First-principles data

We ran MS2 on P incorporated on the Ir sublattice (PIr) in IrO2 [No. 136] (1-in-8 replacement) and found that its density of states within about 0.4 eV of the Fermi level is 0.378 states/eV per atom.
We ran HSE06 on a neutral Ti-on-Pd antisite in Ti5Pd [P4/mmm] (24-atom cell) and found that its density of states within about 0.4 eV of the Fermi level is 0.989 states/eV per atom.
When Cu6InSi [No. 25] is calculated with PBEsol, the density of states within about 0.4 eV of the Fermi level is 0.288 states/eV per atom.
We ran HSE06 on TaIr5 [No. 65] and found that its density of states within about 0.4 eV of the Fermi level is 0.471 states/eV per atom.
We ran PBEsol on Nb incorporated on the Zr sublattice (NbZr) in Zr2MoFe3 [No. 166] (1-in-12 replacement) (remark: doubtful: it relaxed to a cell whose proportions differ from the given one's by over 8%) and found that its density of states within about 0.4 eV of the Fermi level is 1.034 states/eV per atom, its net spin moment of the cell is 0.027 μB and its largest spin moment on one atom is 1.140 μB.
We ran vdW-DF2 on Pd substituting for Ir in IrAl3 [P63/mmc] (12.5% Pd) and found that its density of states within about 0.4 eV of the Fermi level is 0.245 states/eV per atom.
We ran HSE06 on Te incorporated on the P sublattice (TeP) in BaAlP2O8 [No. 164] (25% Te doping) and found that its density of states within about 0.4 eV of the Fermi level is 0.327 states/eV per atom.
When Ta substituting for Zr (16-fold site) in ZrCuAl2 [C2/m] (1 in 9) is calculated with AM05, the density of states within about 0.4 eV of the Fermi level is 0.306 states/eV per atom.
We ran mBEEF on Al incorporated on the Sn sublattice (AlSn) in SnSi7 [No. 11] (1-in-8 replacement) and found that its density of states within about 0.4 eV of the Fermi level is 0.109 states/eV per atom.
When the neutral Ir vacancy (VIr) in Sc3Ir2Sn [No. 123] (24-atom simulation cell) is calculated with r2SCAN, the density of states within about 0.4 eV of the Fermi level is 0.532 states/eV per atom.
We ran HSE06 on BaMg6Zn4 [P-6m2] (remark: doubtful) and found that its density of states within about 0.4 eV of the Fermi level is 0.336 states/eV per atom.
When Lu substituting for Sn in MnSn2 [I4/mcm] (1 in 16) is calculated with r2SCAN, the density of states within about 0.4 eV of the Fermi level is 0.576 states/eV per atom, the spin polarisation near the Fermi level is -30.82 %, the net spin moment of the cell is 27.52 μB and the largest spin moment on one atom is 3.820 μB.
We ran PBEsol on CrTiTaC3 [No. 8] and found that its density of states within about 0.4 eV of the Fermi level is 0.359 states/eV per atom and its largest spin moment on one atom is 1.023 μB.
When Hf incorporated on the W sublattice (Hf_W) in VWGeSi3 [No. 38] (1-in-6 replacement) is calculated with r²SCAN+rVV10, the density of states within about 0.4 eV of the Fermi level is 0.300 states/eV per atom.
When Nb incorporated on the Au sublattice (NbAu) in A15 Ta3Au (12.5% Nb doping) is calculated with BEEF-vdW, the density of states within about 0.4 eV of the Fermi level is 1.043 states/eV per atom.
When TiRhPtAu [I-4m2] is calculated with rMS-RPBEl, the density of states within about 0.4 eV of the Fermi level is 0.576 states/eV per atom.
When the neutral In vacancy (VIn) in ScCu9In2 [No. 12] (36-atom simulation cell) is calculated with r²SCAN+rVV10+SOC, the density of states within about 0.4 eV of the Fermi level is 0.444 states/eV per atom.
We ran r2SCAN on S substituting for P (next to 3 Ta and 3 W) in TaW2MoP4 [P-6m2] (1 in 16) and found that its density of states within about 0.4 eV of the Fermi level is 0.394 states/eV per atom.
We ran optB88-vdW on Se incorporated on the As sublattice (SeAs) in La2PdZnAs2O2 [No. 115] (1-in-8 replacement) and found that its density of states within about 0.4 eV of the Fermi level is 0.331 states/eV per atom.
When Sc2IrRhPt2Zn2 [P-4m2] is calculated with PBEsol, the density of states within about 0.4 eV of the Fermi level is 0.377 states/eV per atom and the energy of mixing from ScRhPtZn and ScIrPtZn in the F-43m structure is -0.599 meV/atom.
When a neutral Al antisite on the Cr site (AlCr) (site 1 of 4) in Zr3Cr8Al [No. 156] (36-atom simulation cell) is calculated with HISS, the density of states within about 0.4 eV of the Fermi level is 0.672 states/eV per atom.
We ran TM on the neutral Ca vacancy (VCa) (next to 1 Ca, 3 La and 12 Zn) in Ca3LaZn8 [No. 143] (36-atom simulation cell) and found that its density of states within about 0.4 eV of the Fermi level is 0.512 states/eV per atom.
When a neutral He interstitial in Ca5Ge3 [I4/mcm] (32-atom cell) is calculated with HSE12s (remark: doubtful: the average over energy may be far from the value at the Fermi level itself, and can even change the other way), the density of states within about 0.4 eV of the Fermi level is 0.367 states/eV per atom.
We ran r2SCAN on the neutral Si vacancy (VSi) in Ti4SiC2As [No. 187] (32-atom simulation cell) and found that its density of states within about 0.4 eV of the Fermi level is 0.527 states/eV per atom.
We ran PBEsol on a neutral C vacancy in Hf8C2N3 [C2/m] (26-atom cell) and found that its density of states within about 0.4 eV of the Fermi level is 0.481 states/eV per atom.
We ran HSE06 on Zn substituting for Pd (next to 2 Co and 10 Pd) in CoPd7 [Fm-3m] (1 in 28) and found that its density of states within about 0.4 eV of the Fermi level is 0.473 states/eV per atom, its spin polarisation near the Fermi level is -58.86 %, its net spin moment of the cell is 18.62 μB and its largest spin moment on one atom is 2.613 μB.
We ran r2SCAN on Mo5Al [C2/m] and found that its density of states within about 0.4 eV of the Fermi level is 0.581 states/eV per atom, its shear modulus (Hill average) is 109.6 GPa, its Young's modulus (Hill average) is 284.6 GPa, its Poisson's ratio (Hill average) is 0.298, its longitudinal speed of sound in a polycrystal is 6.481 km/s and its transverse speed of sound in a polycrystal is 3.477 km/s.
When Y incorporated on the La sublattice (YLa) in La2Cu2O5 [No. 55] (1-in-8 replacement) is calculated with AM05, the density of states within about 0.4 eV of the Fermi level is 0.251 states/eV per atom.
We ran v2-sregTM on MnAl5 [No. 182] and found that its density of states within about 0.4 eV of the Fermi level is 0.419 states/eV per atom.
When Pt incorporated on the Ni sublattice (PtNi) (site 3 of 4) in NiFe [No. 160] (25% Pt doping) is calculated with LDA, the density of states within about 0.4 eV of the Fermi level is 1.253 states/eV per atom, the spin polarisation near the Fermi level is -39.41 %, the net spin moment of the cell is 12.43 μB and the largest spin moment on one atom is 2.617 μB.
We ran WC on Zn incorporated on the Mg sublattice (ZnMg) in BaCa2Mg [No. 123] (1-in-8 replacement) and found that its density of states within about 0.4 eV of the Fermi level is 1.150 states/eV per atom.
We ran optB86b-vdW on a neutral Cr-on-Pt antisite (site 3 of 5) in MoCrPt14 [P4/mmm] (32-atom cell) and found that its density of states within about 0.4 eV of the Fermi level is 1.125 states/eV per atom, its spin polarisation near the Fermi level is 20.96 %, its net spin moment of the cell is 6.41 μB and its largest spin moment on one atom is 2.615 μB.